{"formula": "Pb₅CdS₆", "sg": "#12", "xc": "r2SCAN meta-GGA", "V/N [Å³ per atom]": 26}
{"formula": "Sr₂P₂O₇", "sg": "#12", "case": "(110) facet, film thickness 17.0 Å", "xc": "HSE06 hybrid DFT", "surface formation energy [J/m2]": 0.5}
{"formula": "GaSe₂", "sg": "#2", "case": "two-dimensional (2D) nanosheet, number of layers: 1", "xc": "DFT-LDA", "electron affinity [eV]": 4.3}
{"formula": "MnFe₃", "sg": "#194", "case": "point defect Cr_Fe, substitution level 1/18", "xc": "r2SCAN meta-GGA", "remark": "doubtful: the cells may differ in a second way, such as a distortion that only some of them made, so their differences needn't come from the stated change", "electronic DOS in a window of about ±0.4 eV centered on the Fermi energy [states/eV per atom]": 0.711, "spin polarisation near the Fermi level [%]": -58.82}
{"formula": "MgHgZn₂Se₄", "sg": "#82", "xc": "DFT (PBEsol)", "V/N [Å³ per atom]": 25}
{"formula": "Sr₂ScNbO₆", "sg": "#12", "xc": "HSE06 hybrid DFT", "calculated maximum bandgap in the neighbourhood of the Fermi energy [eV]": 4.512, "calculated energy gap between occupied and unoccupied states [eV]": 4.512}
{"formula": "Zn₄Si₃GeO₁₂", "sg": "#146", "xc": "rigid-ion Morse (force field)", "incompressibility [GPa]": 221}
{"formula": "RuTlF₆", "sg": "#166", "case": "(112̄0) facet, film thickness 11.6 Å", "xc": "r2SCAN meta-GGA", "largest atomic spin magnetic moment [Bohr magnetons]": 1.825}
{"formula": "NiCu₂Al", "sg": "#8", "case": "point defect Cu_Ni×, 36-atom supercell, referenced to the pure elements", "xc": "HSE06 hybrid DFT", "remark": "doubtful: it includes the strain energy of another functional's geometry", "ΔEf [eV]": 0.2}
{"formula": "SnTa₂Te₆", "sg": "#2", "xc": "vdW-DF-C09", "electronic DOS in a window of about ±0.4 eV centered on the Fermi energy [states/eV per atom]": 0.516}
{"formula": "Ruddlesden-Popper SrSm₂Al₂O₇", "case": "point defect Vac_O× (site 1 of 3), 48-atom simulation cell", "xc": "DFT (PBEsol)", "calculated energy gap between occupied and unoccupied states [eV]": 0.000}
{"formula": "Ag₅SnSe₆", "sg": "#12", "case": "point defect Se_Ag× (site 3 of 3), 36-atom simulation cell", "xc": "r2SCAN+rVV10", "electronic DOS in a window of about ±0.4 eV centered on the Fermi energy [states/eV per atom]": 0.391}
{"formula": "TaV₂SnS₈", "sg": "#10", "case": "point defect In_V (site 2 of 2), substitution level 1/4", "xc": "r2SCAN+D3(BJ)-ATM", "remark": "doubtful: it includes the strain energy of another functional's geometry", "substitution energy E_sub [eV]": 1.8}
{"formula": "Y2Ni2Cu3", "sg": "C2/m", "case": "neutral Cu-on-Ni antisite, 28-atom cell, from the pure elements", "xc": "r2SCAN meta-GGA", "ΔEf [eV]": 0.1}
{"formula": "Fe₆Co₆NiPt", "sg": "#38", "xc": "DFT (PBEsol)", "electronic DOS in a window of about ±0.4 eV centered on the Fermi energy [states/eV per atom]": 1.153, "spin polarisation near the Fermi level [%]": -26.62, "largest atomic spin magnetic moment [Bohr magnetons]": 2.606}
{"formula": "LaZnSi", "sg": "#187", "xc": "DFT (PBEsol)", "enthalpy of formation [eV per atom]": -0.7}